SrPt2In2 in I4/mmm; r²SCAN; V/N 23.1 Å^3/atom
S7SeSn3Zr in #156; HISS; calculated VBM–CBM gap 1.64 eV
Bi2CaMn2 in #164; SCAN (remark: not the ground state; doubtful: it includes the strain energy of another functional's geometry); formation energy from the elements -0.28 eV per atom
PtNi2Co3 in P4/mmm, on the lattice of PtNi2Al3; r²SCAN; total magnetic moment per atom 1.32 μB per atom
N5Ti4 in #87; MACE-MPA-0 (machine-learned potential); V/N 10.4 Å^3/atom
PdAuIn2 in P4/mmm, at 15 GPa; r²SCAN; lowest zone-center optical phonon frequency (negative if imaginary) 79.98 cm^-1
zircon-type ScVO4 in I41/amd, at 6 GPa; LDA; lowest zone-center optical phonon frequency (negative if imaginary) 46.28 cm^-1; average high-frequency dielectric constant 5.184; directionally averaged long-wavelength refractive index 2.277; extraordinary minus ordinary refractive index 0.201
tetragonal zircon BiO4V, +0.75% biaxial strain in the (001) plane; HSE; lowest zone-center optical phonon frequency (negative if imaginary) 34.58 cm^-1
AsCeNi in #194; HSE; density of electronic states g(E) within roughly 0.2 eV on either side of the Fermi level 0.137 states/eV per atom; DOS spin polarization near EF 41.87 %; largest on-site spin moment 1.004 μ_B
FeMnNb4Ta4 in #65; GGA-PBEsol (remark: doubtful: it relaxed to a cell whose proportions differ from the given one's by over 8%); V/N 16.0 Å^3/atom
CsHSe in I4mm; vdW-DF2; V/N 35.9 Å^3/atom
SnSr in #63; GGA-PBEsol; e-ph coupling constant 0.255; average distance an electron travels between collisions at 300 K 8.643 nm
CuO in P42/mmc; PBEsol+DMFT; max. long-lived d moment (PM state) 0.832 μ_B; maximum equal-time d-shell moment 0.937 μ_B
Ba2Ag2SeTeH2 in P4mm; GGA-PBEsol; formation energy from the elements -0.78 eV per atom
ordered SnSSe0.5Te0.5 in #156, -0.5% uniaxial strain along [1-100]; LDA (VWN); density of electronic states g(E) within roughly 0.2 eV on either side of the Fermi level 0.234 states/eV per atom
ordered Si0.75Ge0.25C in #215; GGA-PBEsol; calculated VBM–CBM gap 1.51 eV
CuLi2P in #216; r2SCAN+D4; reciprocal of the direction-averaged inverse hole effective mass 0.256 m_0
BiIn2Sb in #115; LDA; calculated VBM–CBM gap 0.00 eV
LuP2Ta in #194; SevenNet-0 (machine-learned potential); V/N 17.3 Å^3/atom
I2O2Pb2Sr in #12, +3% biaxial strain in the (001) plane; DD-r2SCANH+SOC; calculated VBM–CBM gap 3.82 eV
TlSe-type In0.5Ga0.5Se in #140; LDA (remark: doubtful); lowest zone-center optical phonon frequency (negative if imaginary) -43.36 cm^-1
Zn4Pt2InAl in P-6m2; GGA-PBEsol; formation energy from the elements -0.36 eV per atom
Ag5SbZr in #123; AM05; formation energy from the elements 0.14 eV per atom
HgMgNaSb in #216; r2SCAN+rVV10; reciprocal of the direction-averaged inverse hole effective mass 0.134 m_0
As4Mg2PbSi in #82; GGA-PBEsol (remark: doubtful); conduction-band effective mass 0.07 m_0
ScCo2BSi in Fmm2; HSE; V/N 11.5 Å^3/atom
ordered Mg0.125Zn0.875O in #156; GGA-PBEsol; calculated VBM–CBM gap 0.99 eV
hcp Co, +1.5% shear strain between [1-100] and [0001]; EAM (force field); energy relative to the unstrained structure 0.444 meV per atom; shearing stress 0.967 GPa
BaRhAl4Si2 in P4/mmm; PET-OMat-S (machine-learned potential) (remark: without LO-TO splitting); highest-frequency Γ mode without LO–TO splitting 357 cm^-1
HfLiNO in #59; LDA; calculated direct band gap 1.835 eV
Sr2YScNi4Zn2 in C222; r²SCAN; lowest zone-center optical phonon frequency (negative if imaginary) 57.96 cm^-1
FH2Tl3 in #139; rVV10; calculated VBM–CBM gap 0.17 eV